Simulation summary

zinc-blende InP (F-43m), Cl on P's site, neutral, Cl relaxed off the site, like an interstitial beside a vacancy by PBEsol → Cl–In distance for the 2 nearest In atoms among the neighbors of Cl and of its initial site 2.60 angstrom, d(Cl–In) for the 3rd–4th closest In atoms among the neighbours of Cl and of its original site 3.09 angstrom